DFT results

With PBE+D3(BJ), we obtain for a neutral missing aluminum atom (site 1 of 4) in InAl4Sb5 (Cm, no. 8) (30-site supercell) a highest spin magnetic moment among all atomic sites of 0.241 Bohr magnetons.
With LDA, we obtain for a freestanding sheet of MnPtSe3S a highest spin magnetic moment among all atomic sites of 2.886 Bohr magnetons.
Calculations on HfTiVN3(010) (Imm2, no. 44) (6.5 Å slab) with r²SCAN (remark: doubtful) yield a highest spin magnetic moment among all atomic sites of 1.776 Bohr magnetons.
Calculations on FeCo2Ni (P4/mmm, no. 123) with PBEsol yield a highest spin magnetic moment among all atomic sites of 2.630 Bohr magnetons, a Hill shear modulus of 103.8 GPa, a Young's modulus (Voigt–Reuss–Hill average) of 269.7 GPa, a stiffness matrix element C11 of 299.8 GPa, a stiffness matrix element C12 of 193.3 GPa and a stiffness matrix element C13 of 185.7 GPa.
With PBE, we obtain for a neutral Al vacancy in Ga2AlN3 (P63mc) (48-atom cell) a highest spin magnetic moment among all atomic sites of 0.518 Bohr magnetons.
Calculations on a neutral missing germanium atom in beta-Ge3N4 (28-site supercell) with LDA (remark: doubtful) yield a highest spin magnetic moment among all atomic sites of 0.689 Bohr magnetons.
Calculations on iron at the zinc position in MgCd2ZnS4 (P3m1, no. 156) (1/4 substitution) with optB88-vdW yield a highest spin magnetic moment among all atomic sites of 3.346 Bohr magnetons.
With PBEsol, we obtain for NiGa2S4 (C2/m, no. 12) a highest spin magnetic moment among all atomic sites of 1.124 Bohr magnetons.
With PBEsol, we obtain for TiBrCl (P4/nmm, no. 129) a highest spin magnetic moment among all atomic sites of 2.179 Bohr magnetons.
With r²SCAN, we obtain for Cs2MnH3F3 (Fmm2) a highest spin magnetic moment among all atomic sites of 2.866 Bohr magnetons.
Calculations on a neutral missing molybdenum atom in 2H-MoS2 (24-site supercell) with LDA yield a highest spin magnetic moment among all atomic sites of 0.001 Bohr magnetons.
With PBE, we obtain for GdTl3(111) (Pm-3m, no. 221) (5.5 Å slab) a highest spin magnetic moment among all atomic sites of 6.726 Bohr magnetons.